DFT results

Crystal & Space group & System & Method & Result \\
\hline
AgTeSe3 & C2/m & electrons & HSE06+SOC & Seebeck coefficient at 900 K and a carrier concentration of 1e+18 cm⁻³ -95 uV/K; Seebeck coefficient at 900 K and a carrier concentration of 1e+19 cm⁻³ -120 uV/K; Seebeck coefficient at 900 K and a carrier concentration of 1e+20 cm⁻³ -157 uV/K; Seebeck coefficient at 900 K and a carrier concentration of 1e+21 cm⁻³ -55 uV/K \\
rock-salt ScS & Fm$\bar{3}$m & - & r2SCAN & rms atomic displacement of scandium per Cartesian direction at 298 K 0.091 Å; rms atomic displacement of sulfur per Cartesian direction at 298 K 0.075 Å \\
IrSn4 & P3121 & - & r2SCAN & first moment of the normalized iridium partial phonon density of states 116 cm⁻¹; first moment of the normalized tin partial phonon density of states 117 cm⁻¹ \\
LaAgO$_3$ & Pbcm & at 600 K & r2SCAN & phonon thermal conductivity in the a direction inside one 100 nm grain 1.9 W/(m K); single-grain lattice thermal conductivity κ$_l$ (b axis, 100 nm grain) 2.1 W/(m K); lattice thermal conductivity κ$_L$ of an individual 100 nm crystallite along the c axis 3.6 W/(m K) \\